First-principles data

Within rVV10, Ga5B3N7As in P3m1 is found to have a ΔE_f of -0.31 eV atom⁻¹.
Within DFT (LDA), HgZn4S3Se2 in Imm2, #44 (remark: doubtful: it includes the strain energy of another functional's geometry) is found to have a ΔE_f of -0.63 eV atom⁻¹.
FeRhNi4 in Amm2, #38 was studied in PET-OMat-S (machine-learned potential), where its ΔE_f equals -0.04 eV atom⁻¹.
Within DFT (r2SCAN), Co2PdNi9 in P4/mmm, #123 is found to have a ΔE_f of 0.01 eV atom⁻¹.
Ca3Ag4In2 in C2/m, #12 was studied in DFT (r2SCAN), where its ΔE_f equals -0.36 eV atom⁻¹.
Within DFT (r2SCAN), RbCuCoTe2 in I-4m2, #119 is found to have a ΔE_f of -0.45 eV atom⁻¹.
Within DFT-PBEsol, Fe5Sn in P4/mmm is found to have a ΔE_f of 0.11 eV atom⁻¹.
Within vdW-DF2, MnCo15 in Pm-3m, #221 is found to have a ΔE_f of 0.07 eV atom⁻¹.
Within optPBE-vdW, Ag4HgGe2S7 in Cc, #9 (remark: doubtful: it includes the strain energy of another functional's geometry) is found to have a ΔE_f of -0.29 eV atom⁻¹.
Within hybrid DFT (HSE06), CoAu3 in Pm-3m, #221 (remark: not the ground state) is found to have a ΔE_f of -0.06 eV atom⁻¹.
Ca2PtNi3 in R-3m, #166 was studied in DFT (r2SCAN), where its ΔE_f equals -0.41 eV atom⁻¹.
Rb2SnPbAsBi in P3m1, #156 (50% unlike-species pairs, P3m1 ordering) was studied in DFT-PBEsol, where its ΔE_f equals -0.27 eV atom⁻¹.
AuGa4Sb in R-3m, #166 was studied in DFT-PBEsol, where its ΔE_f equals -0.06 eV atom⁻¹.
Within rev-vdW-DF2, GeIn4STe6 in P-3m1, #164 is found to have a ΔE_f of -0.24 eV atom⁻¹.
Within SCAN+rVV10, Hg3SeTe2 in Cm (Cm order) (remark: doubtful: it includes the strain energy of another functional's geometry) is found to have a ΔE_f of -0.14 eV atom⁻¹.
Rb3ReH6 in Fm-3m, #225 was studied in SCAN (remark: doubtful: it includes the strain energy of another functional's geometry), where its ΔE_f equals -0.09 eV atom⁻¹.
Zr2Pt3 in I4/mmm was studied in DFT-PBEsol, where its ΔE_f equals -1.05 eV atom⁻¹.
TiNbSnS6 in P-31c, #163 was studied in rev-vdW-DF2, where its ΔE_f equals -0.99 eV atom⁻¹.
Cu2InBSe4 in Ama2, #40 was studied in revTPSS (remark: doubtful: it includes the strain energy of another functional's geometry), where its ΔE_f equals -0.14 eV atom⁻¹.
Within DFT-PBEsol, EuPd5 in P6/mmm, #191 is found to have a ΔE_f of -0.41 eV atom⁻¹.
Within hybrid DFT (HSE06), Sr2Sc2O5 in P4/mmm, #123 is found to have a ΔE_f of -3.25 eV atom⁻¹.
Within rev-vdW-DF2, MoFe2Ni5 in I4/mmm, #139 (remark: doubtful: it includes the strain energy of another functional's geometry) is found to have a ΔE_f of 0.03 eV atom⁻¹.
Co4CuRuAl2 in Cmmm, #65 was studied in DFT-PBEsol, where its ΔE_f equals -0.14 eV atom⁻¹.
LiCaH3 in Pm-3m, #221 was studied in PET-OMat-S+D3(BJ) (machine-learned potential), where its ΔE_f equals -0.59 eV atom⁻¹.
RbCoC4O4 in I-4, #82 was studied in hybrid DFT (HSE06), where its ΔE_f equals -0.79 eV atom⁻¹.
Ru2PtAl4 in R-3m, #166 was studied in DFT (r2SCAN), where its ΔE_f equals -0.70 eV atom⁻¹.
VSn2Pt2S10 in P-3m1, #164 was studied in SevenNet-0 (machine-learned potential) (remark: doubtful: it includes the strain energy of another functional's geometry), where its ΔE_f equals -0.41 eV atom⁻¹.
CaLi4P2 in Cmmm was studied in vdW-DF3-opt1 (remark: doubtful: it includes the strain energy of another functional's geometry), where its ΔE_f equals -0.66 eV atom⁻¹.
Within hybrid DFT (HSE06), Ba2SrAl2As4 in C2/m (remark: doubtful: it includes the strain energy of another functional's geometry) is found to have a ΔE_f of -1.10 eV atom⁻¹.
Within BEEF-vdW, CdPb7Te8 in R3m (remark: doubtful: it includes the strain energy of another functional's geometry) is found to have a ΔE_f of -0.28 eV atom⁻¹.
Within r2SCAN+D3(BJ), MgIn2GeN4 in I-42m (remark: doubtful: it includes the strain energy of another functional's geometry) is found to have a ΔE_f of -0.42 eV atom⁻¹.
Within DFT-PBEsol, Mg2LaBiO6 in R3, #146 (50% unlike-species pairs, R3 ordering) is found to have a ΔE_f of -2.28 eV atom⁻¹.